Computed values

According to r2SCAN + transition-state theory, hydrogen interstitial defect in a-Ga-Zn-O, Ga/Zn = 1/2 (mean across sites) (remark: a learned potential made the glass; not checked against measurements) has a log10 of the proton hop rate (s⁻¹) to another O, lowest-barrier hop, charge state +1, 100 °C of 6.2, a log10 of the proton hop rate (s⁻¹) to another O, lowest-barrier hop, charge state +1, 250 °C of 8.2 and a log10 of the proton hop rate (s⁻¹) to another O, lowest-barrier hop, charge state +1, 400 °C of 9.3. According to DFT (r2SCAN), an In atom (bonded to 5 O; 3.28 Å from the defect) at interstitial H (charge -1; as a hydroxyl; nearest metals Ga at 2.3 Å, Ga at 2.8 Å, In at 3.3 Å, In at 3.3 Å and In at 3.6 Å) in a-InGaZnO4 obtained at a quenching rate of 270 K ps⁻¹ (remark: such values missed their lab check, which had only other elements; a learned potential made the glass; metals trap two of the electrons, and in HSE06 such forms are almost never as stable as charge +1) has a nuclear quadrupole interaction constant C_Q(¹¹⁵In) of 339 MHz and a η (EFG) of 0.26. At the RPBE//rev-vdW-DF2 level, the reaction CH3CH(CH3)OH* → CH3CH(CH2)OH* + H* on Ru(0001) precovered with 1.9 (EtCp) per nm² (1.59 nm² cell) (remark: any barrier to entering the layer is left out) shows a TS energy vs. gas-phase reactant of 1.94 eV. At the DFT-LDA level, perovskite SrTiO3 ((110) film at -1% biaxial strain, space group C2/m, pseudocubic axes a ≤ b) (remark: not checked against measurements; functionals disagree on whether it's polar; omits the quantum motion that keeps real SrTiO3 non-polar) shows an ionic polarization calculated from formal charges of 0.0 μC/cm².